First-principles data

the gas-phase dissociative ionization e⁻ + MeSO3H → CH3SO3⁺ (rearranged) + H + 2 e⁻ (parent molecule: methanesulfonic acid) was studied in r2SCAN-D4//ωB97X-D3(BJ) (remark: not checked against measurements), where its Eth (thermochemical, 0 K) equals 13.02 eV.